DFT results

hexagonal LaCuSi [P63/mmc], uniaxial strain ε = -1.5% along [11-20]
functional: TM
calculated energy band gap: 0.00 eV

trigonal TaPt2SSe5 [P3m1], (0001) biaxial strain, ε = -1.6%
functional: HSE06+D3(BJ)
calculated energy band gap: 0.00 eV

monoclinic Cu2HgSiSeTe3 [Cm]
functional: DFT-LDA
calculated energy band gap: 0.00 eV

tetragonal Ga2AlP2As [I-4m2], pressurized to 4 GPa
functional: DFT (PBEsol)
calculated energy band gap: 1.24 eV

GaPSe4 [P-42c], at 1 GPa
functional: HSE06+D3
calculated energy band gap: 2.33 eV

monoclinic ordered Mg0.75Zn0.25O [C2/m], (100) biaxial strain, ε = -0.75%
functional: HSEsol
calculated energy band gap: 5.13 eV

InGa2Al2P5 [I-4m2]
functional: DFT-LDA
calculated energy band gap: 1.21 eV

monoclinic CsRbBi2F8 [C2]
functional: HSE06 hybrid DFT
calculated energy band gap: 6.10 eV

AuCuAl [P3m1]
functional: r2SCAN+SOC
calculated energy band gap: 0.00 eV

cubic Mo6RuCo [Pm-3]
functional: r2SCAN meta-GGA
calculated energy band gap: 0.00 eV

tetragonal YScAl2N4 [P4mm]
functional: r2SCAN meta-GGA
calculated energy band gap: 0.62 eV

orthorhombic Zn3STe2 [C222]
functional: OFR2
calculated energy band gap: 0.49 eV

NbNi2 [Cmcm], +1.6% biaxial strain in the (001) plane
functional: HSE06 hybrid DFT
calculated energy band gap: 0.00 eV

trigonal InGa2Al3As6 [P3m1]
functional: DFT-LDA
calculated energy band gap: 0.53 eV

Al4PAs3 [R3m], at 2 GPa
functional: GW (G0W0@r2SCAN)
calculated energy band gap: 2.07 eV

GeSiC2 [P-6m2], at 1.5 GPa
functional: DFT-LDA
calculated energy band gap: 1.20 eV

CaAg2GaS4 [I-42m]
functional: HISS
calculated energy band gap: 0.00 eV

monoclinic Ca2Pd2Ru2Si3Ge [C2]
functional: AM05
calculated energy band gap: 0.00 eV

orthorhombic Ta3Pb [Cmcm]
functional: HISS
calculated energy band gap: 0.00 eV
measured: Ta3Pb (Pm-3n): band gap = 0 eV (a metal, no gap)

cubic VPtAl [F-43m]
functional: rSCAN
calculated energy band gap: 0.20 eV

trigonal GeSi2 [P-3m1], (0001) plane strained biaxially by +3%, remaining dimensions unchanged
functional: HSE12
calculated energy band gap: 1.23 eV

rhombohedral CsClF6 [R-3m], uniaxial strain ε = -2% along [11-20]
functional: HSE06 hybrid DFT
calculated energy band gap: 4.62 eV

orthorhombic MnPt5 [Cmmm], (010) biaxial strain, ε = -2%
functional: HSE06 hybrid DFT
calculated energy band gap: 0.00 eV

tetragonal Ti2MnFeRu4 [I4/mmm]
functional: PBEsol+DMFT
calculated energy band gap: 0.00 eV

hexagonal Ti2PtLiIn2 [P-6m2]
functional: HSE06 hybrid DFT
calculated energy band gap: 0.00 eV

tetragonal HfSnO4 [I41/amd]
functional: r2SCAN meta-GGA
calculated energy band gap: 3.15 eV

orthorhombic Mn2RhB2 [Cmmm], sheared by +3% between the [010] and [001] axes
functional: DFT (PBEsol)
calculated energy band gap: 0.00 eV

monoclinic LuPd2Ag [C2/m]
functional: HSE12s
calculated energy band gap: 0.00 eV

rhombohedral cesium dichlorobromide (CsBrCl2) [R-3m]
functional: vdW-DF-cx
calculated energy band gap: 2.10 eV

WNi [Pmma]
functional: DFT (PBEsol)
calculated energy band gap: 0.00 eV

monoclinic YLu3Sb2Se2 [Cm], using the YLu3Sb2Te2 cell parameters
functional: HSE06 hybrid DFT
calculated energy band gap: 0.00 eV

Sr2CdSe2F2 [P-4m2], on the lattice of Ba2CdSe2F2
functional: DD-r2SCANH
calculated energy band gap: 3.25 eV